First-principles data

VRb3S4 [I-43m] by PBE -> enthalpy of formation -1.14 eV atom⁻¹
Be3H4ClF [P1] by HSE06 -> theoretical smallest direct band-gap energy E_g,dir 6.99 eV, calculated density 1.43 g/cm^3, energy relative to competing phases 54 meV/atom